Simulation summary

According to PBE+D3(BJ), a sheet of MoSeTe (P-3m1) (1 layer) (remark: doubtful) has an ionization potential of 5.46 eV.
At the DFT-PBEsol level, a 2D sheet of SrBaF2I2 shows an ionization potential of 6.79 eV.